| crystal | system | theory | remark | result |
|---|---|---|---|---|
| Nb + Re system (two neutral atoms in free space) | lowest electronic state found, relative to the separated-atom limit | scalar-relativistic LDA | not checked against measurements; lacks spin-orbit coupling, which matters here | two-body interaction energy at 1.1 Å separation 125.4 eV; two-body interaction energy at 1.2 Å separation 72.11 eV; two-body interaction energy at 1.3 Å separation 39.35 eV; two-body interaction energy at 1.4 Å separation 19.16 eV; two-body interaction energy at 1.5 Å separation 6.900 eV; two-body interaction energy at 1.6 Å separation -0.332 eV |
| m-HfO2 | hafnium-site titanium, spin-polarized, total moment 1 μB at charge state -1 and 2 μB at charge state -2 | HISS | such values missed their lab check | optical ionization energy (vertical) for electron detrapping from charge -2 1.74 eV |
| ZrO2:Er (6.25 cat%) in the monoclinic P21/c phase with compensating V_O on 1.56% of sites | stress-free, Zr30Er2O63 SQS supercell, one configuration | r2SCAN | not checked against measurements | shortest pseudocubic lattice parameter 5.185 Å; middle pseudocubic lattice parameter 5.227 Å; maximum pseudocubic lattice parameter 5.352 Å |
| the gas-phase reaction YCp3(OH2) → YCp3 + H2O | - | CCSD(T)//PBE0-D3(BJ) | not checked against measurements | BDE_298 50.1 kJ mol⁻¹ |